At the PBEsol level, tetragonal ScInN2 (P4/mmm) shows a formation enthalpy of -0.91 eV per atom.

At the TPSS level, trigonal MoW2VS8 (P3m1) (remark: doubtful: it includes the strain energy of another functional's geometry) shows a formation enthalpy of -0.82 eV per atom.

According to PET-OMat-S (machine-learned potential), BaCrSb2 (I4/mmm) has a formation enthalpy of -0.38 eV per atom.

At the PET-OMAD-S (machine-learned potential) level, Mg2SbTe2 (P63/mmc) (remark: doubtful: it includes the strain energy of another functional's geometry) shows a formation enthalpy of -0.30 eV per atom.

At the LAK level, trigonal AuSb2GaTe5 (P-3m1) (33% unlike-species pairs, P-3m1 ordering) (remark: doubtful: it includes the strain energy of another functional's geometry) shows a formation enthalpy of -0.04 eV per atom.

At the PBE level, W2SeTe3 (P3m1) (remark: doubtful: it includes the strain energy of another functional's geometry) shows a formation enthalpy of -0.10 eV per atom.

At the PET-OMat-S (machine-learned potential) level, Ru4C (Pm-3m) shows a formation enthalpy of 0.39 eV per atom.

At the r²SCAN+rVV10 level, rhombohedral Sn5S2Se3 (R-3m) (remark: doubtful: it includes the strain energy of another functional's geometry) shows a formation enthalpy of -0.46 eV per atom.

According to PBE, ReB2-type tungsten diboride (remark: doubtful: it includes the strain energy of another functional's geometry) has a formation enthalpy of -0.39 eV per atom.

At the PBE+U level, Na2Li4MnO5 (I4mm) shows a formation enthalpy of -1.80 eV per atom.

According to MS2, trigonal AlScN2 (P3m1) has a formation enthalpy of -1.50 eV per atom.

At the r²SCAN level, LiBiPb2O6 (P4/mmm) shows a formation enthalpy of -0.90 eV per atom.

At the MACE-MPA-0 (machine-learned potential) level, rhombohedral PdCo3GeSi3 (R3) shows a formation enthalpy of -0.42 eV per atom.

At the PET-OMat-S+D3(BJ) (machine-learned potential) level, tetragonal Zn2SeTe (P-4m2) shows a formation enthalpy of -0.50 eV per atom.

At the PBEsol level, In2AsSb (P3m1) shows a formation enthalpy of -0.11 eV per atom.

At the MACE-MPA-0 (machine-learned potential) level, monoclinic Al3InZn2O8 (Cm) shows a formation enthalpy of -2.40 eV per atom.

According to LDA, cubic germanium(II) telluride (F-43m) has a formation enthalpy of 0.28 eV per atom. Experiment gives GeTe (R3m) a formation enthalpy of -7.8 kcal/mol (298 K).

According to AM05, CoAgCu (P3m1) (remark: doubtful: it includes the strain energy of another functional's geometry) has a formation enthalpy of 0.33 eV per atom.

At the RPBE level, rhombohedral ScIn3O6 (R3) (remark: doubtful: it includes the strain energy of another functional's geometry) shows a formation enthalpy of -1.97 eV per atom.

According to PET-OMat-S (machine-learned potential), trigonal ZnMnPI (P3m1) (remark: not the ground state) has a formation enthalpy of -0.09 eV per atom.

At the rSCAN level, monoclinic SnCeO4 (C2/c) (remark: doubtful: it includes the strain energy of another functional's geometry) shows a formation enthalpy of -2.78 eV per atom.

At the PW91 level, In2NP (P3m1) shows a formation enthalpy of 0.02 eV per atom.

At the rev-vdW-DF2 level, tetragonal PbMgO2 (P4mm) shows a formation enthalpy of -1.85 eV per atom.

At the PET-OMat-S (machine-learned potential) level, hexagonal RuNbN2Br2 (P-6m2) (remark: doubtful: it relaxed to a cell whose proportions differ from the given one's by over 8%) shows a formation enthalpy of 0.07 eV per atom.

According to PET-MAD-S 1.6 (machine-learned potential), tetragonal YInSiMoS8 (I-4m2) has a formation enthalpy of -0.84 eV per atom.

At the r²SCAN+rVV10 level, monoclinic Mo2SSeTe2 (Cm) (remark: doubtful: it includes the strain energy of another functional's geometry) shows a formation enthalpy of -0.56 eV per atom.

According to optB88-vdW, trigonal Sn2NiAu (P3m1) (remark: doubtful: it includes the strain energy of another functional's geometry) has a formation enthalpy of -0.21 eV per atom.

At the PW91 level, rhombohedral Zn3Pt3Ge2 (R3m) (remark: doubtful: it includes the strain energy of another functional's geometry) shows a formation enthalpy of -0.21 eV per atom.

At the PBE level, hexagonal NbAlC2 (P-6) shows a formation enthalpy of 0.41 eV per atom.

According to PBE+D3(BJ), hexagonal MoNbSe2Te2 (P-6m2) has a formation enthalpy of -0.50 eV per atom.

According to RPBE, monoclinic MgBaF2Cl2 (Cm) has a formation enthalpy of -2.98 eV per atom.

At the SCAN level, tetragonal ZnHgSSe (P4/mmm) (remark: doubtful: it includes the strain energy of another functional's geometry) shows a formation enthalpy of -0.24 eV per atom.